Simulation summary

Task: estimate the r2SCAN meta-GGA result for neutral V_O (next to 1 Ru) in LiBa3Ru2O9 in P-3m1, #164 (30-atom cell).
Answer: density of states within about 0.4 eV of the Fermi level 0.639 states/eV per atom

Task: estimate the DFT (PBEsol) result for a (010)-oriented surface of PtSeTe in C2/m, #12 (4.0 Å film).
Answer: surface energy 0.66 J/m²

Q: What does r2SCAN meta-GGA give for a (100)-oriented surface of Ti2Al5 in C2/m, #12 (5.7 Å film)?
A: The work function is 3.39 eV.

Q: What does DFT (PBEsol) give for a (001)-oriented surface of Mg2Pd2Ga3 in C2/m, #12 (18.6 Å film)?
A: The work function is 4.17 eV.

Q: What does r2SCAN meta-GGA give for a (100)-oriented surface of Pd7InSb2 in I4/mmm, #139 (6.0 Å film)?
A: The mean distance to the nearest neighbour is 2.648 Å, the distance between the film's outermost nuclei is 4.226 Å and the shortest distance between two atoms is 2.582 Å.

Task: estimate the DFT-LDA result for 2H-VSe2 (remark: doubtful: the smearing may have much effect on the result).
Answer: density of states within about 0.2 eV of the Fermi level 0.793 states/eV per atom, spin polarisation near the Fermi level -25.45 %, largest spin moment on one atom 0.551 μB, magnetocrystalline anisotropy (positive for an easy axis) -0.090 meV/atom, magnetocrystalline anisotropy per volume (positive for an easy axis) -0.688 MJ/m³ and orbital moment of the most magnetic element 0.000 μB

Q: What does r2SCAN meta-GGA give for a neutral Ca vacancy in CaCuAs in P31m (27-atom cell, from the pure elements)?
A: The formation energy is 3.58 eV.

Q: What does r2SCAN+rVV10 give for a two-dimensional crystal of V3Te2 in I4/mmm, #139 (3 layers)?
A: The work function is 4.00 eV.

Task: estimate the HSE06 hybrid DFT result for the (100) surface of BaMoO4 in P21/m (13.8 Å film).
Answer: mean distance to the nearest neighbour 1.902 Å, distance between the film's outermost nuclei 12.21 Å and shortest distance between two atoms 1.729 Å

Q: What does PET-MAD-S 1.6 (machine-learned potential) give for neutral V_Pd (site 2 of 3) in Pd5In6 in C2/m, #12 (33-atom cell, Pd-rich)?
A: The formation energy is 1.12 eV.

Q: What does r2SCAN meta-GGA give for a neutral Cd vacancy in CdGa2SiO6 in P-3m1 (40-atom cell)?
A: The mean outward shift of the defect site's first shell of neighbours is -0.041 Å and the largest shift of a host atom is 0.070 Å.

Task: estimate the HSE03 result for Sb substituting for As in VPd5As in P4/mmm (1 in 4).
Answer: density of states within about 0.4 eV of the Fermi level 0.284 states/eV per atom, spin polarisation near the Fermi level 35.38 %, net spin moment of the cell 8.259 μB and largest spin moment on one atom 2.029 μB

Q: What does r2SCAN meta-GGA give for a neutral Ge vacancy (next to 3 C) in Ge3Si5C6 in Cm (42-atom cell) (remark: doubtful: the result may have an error that comes from the set-up or the analysis)?
A: The mean outward shift of the defect site's first shell of neighbours is 0.244 Å.

Task: estimate the r2SCAN meta-GGA result for neutral V_Hf in HfFe4Pt in F-43m, #216 (24-atom cell) (remark: doubtful).
Answer: net spin moment of the cell 41.89 μB

Q: What does r2SCAN+D3(BJ) give for Te_S (site 2 of 3) in ordered Ga0.75Al0.25Se0.625S0.375 in P3m1, #156 (1 in 9)?
A: The computed widest gap near the Fermi level is 1.348 eV and the computed gap between filled and empty levels is 1.348 eV.

Task: estimate the DFT (PBEsol) result for Nb4Pt in Fmmm, #69 (remark: without LO-TO splitting).
Answer: highest zone-center phonon 213 cm⁻¹

Q: What does HSE06 hybrid DFT give for a (10-10)-oriented surface of Sc4PtNi2Au in R-3m, #166 (6.6 Å film) (remark: doubtful: it includes the strain energy of another functional's geometry)?
A: The surface energy is 1.45 J/m².

Task: estimate the r2SCAN+D3(BJ)-ATM result for Re_Cu in Ba2CuO3 in Immm, #71 (1 in 5) (remark: doubtful: it includes the strain energy of another functional's geometry).
Answer: substitution energy -0.82 eV

Q: What does r2SCAN meta-GGA give for neutral v_N (next to 3 Ti and 3 V) in VTiCN in R3m, #160 (32-atom cell)?
A: The density of states within about 0.4 eV of the Fermi level is 0.463 states/eV per atom.

Q: What does DFT-LDA give for the (100) surface of Sc3SeS2 in Immm (7.4 Å film)?
A: The density of states within about 0.2 eV of the Fermi level is 0.661 states/eV per atom.

Q: What does rVV10 give for SbSe2 in C2/m, #12?
A: The volume is 28.5 Å³ per atom.

Q: What does DFT (PBEsol) give for As substituting for Se (next to 3 Cr and 1 Ni) in InCr4NiSe8 in I-4m2 (1 in 16) (remark: doubtful)?
A: The density of states within about 0.4 eV of the Fermi level is 0.404 states/eV per atom, the spin polarisation near the Fermi level is 52.19 %, the net spin moment of the cell is 20.91 μB and the largest spin moment on one atom is 2.843 μB.

Q: What does HSE06 hybrid DFT give for a (001)-oriented surface of MgB2C2 in Pnnm, #58 (5.5 Å film)?
A: The ionization energy is 5.47 eV.

Q: What does DFT (PBEsol) give for Co3IrIn8 in P422, #89?
A: The density of states within about 0.4 eV of the Fermi level is 0.704 states/eV per atom and the energy of mixing from IrIn2 and CoIn2 in the I4/mcm structure is 3.702 meV/atom.